Calculated properties

Calculations on the HF2⁻/NH4⁺ etching of the Ge-H bond of the Ge(GeH3)3-H cluster (model for Ge) in water (adduct-free direct pathway, 1 M etchant as a preformed complex, 3 added explicit waters) with LC-ωPBE-D3(BJ)/SMD//B3LYP-D4 (remark: this method missed its lab check; ωB97M-V's barriers for Ge and SiGe are far above those from measured etch rates) yield an effective activation Gibbs energy at 25 °C (maximum rise above the lowest preceding minimum, reactants included) of 135.9 kJ/mol and a log10 of the pseudo-first-order Eyring rate constant per bond in s⁻¹ at 25 °C and 1 mol/L preassociated etchant of -11.0.

With r2SCAN on HSE06 geometries, we obtain for substitutional mercury on the hafnium site in monoclinic HfO2 (P21/c, No. 14) (charge -3, spin 1/2, about C1 symmetry, nucleus: Hf with 7 O at 2.06 to 2.21 Å, 3.89 Å from the atom with the most spin) (remark: this charge is never the stable one; the isotropic part lacks core polarization) an isotropic hyperfine coupling constant of ¹⁷⁷Hf of 5.25 MHz and a ¹⁷⁷Hf dipolar HFC A_dip (A∥ = A_iso + 2A_dip) of 0.64 MHz.

With harmonic transition-state theory on rev-vdW-DF2, we obtain for Me-amd elimination, SiI2N(C(CH3)(NCH3))(CH3)* → Me-amd* + SiI2*, on Ni/Si-terminated NiSi(010) (b < a < c axis convention) (Me-amd: N,N'-dimethylacetamidinate) (remark: this method missed its lab check on barriers) a log10(k_1/s⁻¹), forward step, T = 200 °C of 3.0, a log10(k_1/s⁻¹), forward step, T = 300 °C of 4.8, a log10(k_1/s⁻¹), forward step, T = 400 °C of 6.1 and a log10 of the backward rate constant in site⁻¹ s⁻¹ at 300 °C and unit coverages of -3.2.

Calculations on substitutional gold on the gallium site in wurtzite GaN (P63mc, No. 186) (charge +1, spin 3/2, about C3v symmetry, nucleus: N with 3 Ga at 1.95 to 1.96 Å and 1 Au at 2.12 Å, 2.12 Å from the atom with the most spin, mean of 4 alike) with HSE yield a ¹⁴N isotropic hyperfine coupling constant of 8.47 MHz, an axial part b of the ¹⁴N hyperfine interaction (A∥ = a_iso + 2b) of 6.08 MHz, a ¹⁴N NQCC of 2.97 MHz, an EFG asymmetry parameter η of 0.01, a net spin within the atom's Voronoi cell of 0.459 electrons and a spin-up minus spin-down s occupation in the atom's PAW sphere of 0.015 electrons.

With HSE, we obtain for an N atom (bonded to 3 Si at 1.67 to 1.73 Å; 4.3 Å from the defect's centre; 3.7 Å into the amorphous Si3N4 from the other interface) at interstitial H (charge -1; 4.6 Å into the amorphous Si3N4 from the interface) in a stack of Si3N4-on-silicon system with (001) substrate orientation (remark: one small model of the interface) a net charge on N from ground-state IAO population analysis of -1.16 e.

Calculations on the gas-phase protolysis Ru(Me-amd)2(CO)2 + CH3OH → Ru(Me-amd)(CH3O)(CO)2 + HMe-amd (HMe-amd: N,N'-dimethylacetamidine, Me-amd: N,N'-dimethylacetamidinate) with transition-state theory with Eckart tunneling on PW6B95-D3(BJ)//ωB97X-D3(BJ) (remark: the same calculation in ωB97M-V missed its lab check on rates) yield a log10 rate constant (cm3 molecule-1 s-1, 100 °C, high-P limit) of -23.1, a log10 rate constant (cm3 molecule-1 s-1, 200 °C, high-P limit) of -19.9, a log10 rate constant (cm3 molecule-1 s-1, 300 °C, high-P limit) of -18.7 and a log10 rate constant (cm3 molecule-1 s-1, 400 °C, high-P limit) of -18.1.

Calculations on the reaction MoBr* + H* → Mo* + HBr* on Mo/Si-terminated tetragonal MoSi2(110) with harmonic transition-state theory on rev-vdW-DF2 (remark: this method missed its lab check on barriers; a lower path, on which other bonds change too, may exist) yield a log₁₀(k_1/s⁻¹), forward step, per site with θ = 1 for each adsorbed reactant, T = 200 °C of -8.7, a log₁₀(k_1/s⁻¹), forward step, per site with θ = 1 for each adsorbed reactant, T = 300 °C of -4.9, a log₁₀(k_1/s⁻¹), forward step, per site with θ = 1 for each adsorbed reactant, T = 400 °C of -2.3 and a log10 of the backward rate constant in site⁻¹ s⁻¹ at 300 °C and unit coverages of 11.4.

Calculations on an In atom (bonded to 5 O; 3.01 Å from the defect) at interstitial H (charge -1; as a hydroxyl; nearest metals Ga at 2.4 Å, In at 2.8 Å, In at 3.0 Å, In at 3.2 Å and Ga at 3.2 Å) in a-In–Ga–Zn–O with cation ratio In:Ga:Zn = 3:2:1 with LAK on r2SCAN geometries (remark: such values missed their lab check, which had only other elements; a learned potential made the glass; it may ionize in a larger cell; metals trap two of the electrons, and in HSE06 such forms are almost never as stable as charge +1; includes a lasting rearrangement of the glass) yield an indium-115 quadrupolar coupling C_Q of 99 MHz.

With optB88-vdW//rev-vdW-DF2, we obtain for CH2CH2I/Rh(111) precovered with hfac at a density of 1.3 nm⁻² (1.57 nm² cell, hfac: hexafluoroacetylacetonate) (remark: the same calculation in rev-vdW-DF2 missed its lab check on clean surfaces; an adsorbed state may be short-lived) a formation energy w.r.t. CH4(g) + HI(g) + H2(g) of 0.25 eV.

With rev-vdW-DF2 + harmonic transition-state theory, we obtain for H diffusion into the Ru(10-11) surface (at 10.6 H nm⁻² (7 in the cell), for the most weakly bound atom with the others left on the surface: lowest-energy site within 2.15 Å → lowest-energy site 2.15 to 4.3 Å deep, tunneling ignored) (remark: not checked against measurements) a log₁₀ k (T = 200 °C, k in s⁻¹) of 5.1, a log₁₀ k (T = 300 °C, k in s⁻¹) of 6.5 and a log₁₀ k (T = 400 °C, k in s⁻¹) of 7.5.

Calculations on an In atom (with a share of the trapped electrons; neighbours O at 2.16, 2.16, 2.22 and 2.35 Å; nearest metal Ga at 2.66 Å; 5.17 Å from the defect) at interstitial H (charge -1; as a hydroxyl; nearest metals Ga at 2.5 Å, In at 2.7 Å, Ga at 2.7 Å, Ga at 2.9 Å and Ga at 2.9 Å) in amorphous In-Ga mixed oxide with a molar In-to-Ga ratio of 1:5 with LAK ΔSCF on r2SCAN geometries (remark: not checked against measurements; a learned potential made the glass; metals trap two of the electrons, and in HSE06 such forms are almost never as stable as charge +1; without the cell's charged background, about 0.2 eV higher per unit of positive charge) yield an indium 3d core-level binding energy minus its mean value in the film without defects of -0.34 eV.

With r2SCAN+rVV10, we obtain for the reaction CBr4(g) → CBr3* + Br* (dissociative adsorption) at the two atoms of one dimer (bare As and bare As) on clean GaAs(001)-(2×4)β2 (topmost dimer, cell area 2.55 nm²) a d_C-As (new bond, final state) of 2.00 Å and a d_Br-As (new bond, final state) of 2.57 Å.